First-principles data

Crystal  Case  Functional  Remark  Activation barrier from the adsorbed reactant [eV]
reaction Ir(C2H4)(Cp)* → Ir(Cp)* + C2H4* on Ir(100)  -  r2SCAN+rVV10//rev-vdW-DF2  the same calculation in rev-vdW-DF2 missed its lab check; an adsorbate's ring lies on the surface, and has nearly left its metal; close to its periodic image, so may depend on the cell's size  0.97
the reaction Ru(C6H6)(tmm)* → Ru(C6H6)* + tmm* on Ru(0001) precovered with 10.1 O per nm²  1.59 nm² cell, tmm: trimethylenemethane  RPBE//rev-vdW-DF2  the path may rise further; only an estimate, as no saddle converged; the reactant is unbound in this method, so this means little  0.51